DFT results

GeO8Si2Sn (No. 44), (010)-plane biaxial strain: +2%, cell clamped out of plane by r2SCAN → mean electron mass 0.30 electron masses